First-principles data

O vacancy near the interface of SiO2 on Si0.75Ge0.25(110) at the in-plane lattice constant of Si, 0.6 Å from interface 2 in a-SiO2, coordinated by 2 Si by HISS (remark: one site in one model; one charge is only metastable; the same calculation in HSE06 missed its lab check) → transition level above valence band of Si0.75Ge0.25 (+1/0) -2.77 eV